Simulation summary

Crystal & Symmetry & Case & Theory & Result \\
\hline
Zr$_{4}$In$_{2}$N & I4$_{1}$/amd & Ta dopant on a Zr site (Ta$_{\mathrm{Zr}}$) (14-fold site), 1 in 16 & DFT-HSE06 & density of states within about 0.4 eV of the Fermi level 0.419 states/eV per atom \\
La$_{6}$ZrO$_{12}$ & R-3 & neutral Cu interstitial (Cu$_{\mathrm{i}}$), 38-atom cell & DFT (LDA) & density of states within about 0.4 eV of the Fermi level 0.445 states/eV per atom; net spin moment of the cell 0.000 μB; largest spin moment on one atom 0.000 μB \\
Nb3Te4 & P63/m & Mn substituting for Nb, 1 in 18 & DFT-PBEsol & density of states within about 0.4 eV of the Fermi level 0.446 states/eV per atom; spin polarisation near the Fermi level 0.03 %; net spin moment of the cell 2.304 μB; largest spin moment on one atom 2.876 μB \\
MnCo$_{3}$Se$_{4}$ & P-43m & Fe dopant on a Mn site (Fe$_{\mathrm{Mn}}$), 1 in 4 & DFT-PBEsol & density of states within about 0.4 eV of the Fermi level 0.916 states/eV per atom; spin polarisation near the Fermi level -6.50 %; largest spin moment on one atom 1.154 μB \\